Computed values

Compound	System	Functional	Remark	Defect-induced change in the 1s binding energy of one oxygen atom 3.1 Å from the center of the defect (initial-state model, relative to the perfect crystal) [eV]	O 1s BE shift vs. the defect-free crystal in the initial-state approximation (single atom 3.2 Å from the defect centre, 3rd highest in value of 3 environments at this distance) [eV]	O 1s BE shift vs. defect-free bulk in the initial-state approximation (single atom 3.2 Å from the defect centre, 2nd highest in value of 3 environments at this distance) [eV]	Initial-state O 1s core-level binding-energy shift relative to the perfect crystal (single atom 3.2 Å from the defect center, highest value among 3 inequivalent sites at that distance) [eV]	Defect-induced change in the 1s binding energy of one oxygen atom 3.6 Å from the center of the defect (initial-state model, relative to the perfect crystal) [eV]	Defect-induced change in the 1s binding energy of one oxygen atom 4.1 Å from the center of the defect (initial-state model, relative to the perfect crystal) [eV]
monoclinic hafnium oxide	(Cu<sub>i</sub> + Sc<sub>Hf</sub>) complex, net charge -2 e	r²SCAN	such values missed their lab check	-0.41	-0.46	-0.38	-0.30	-0.48	-0.65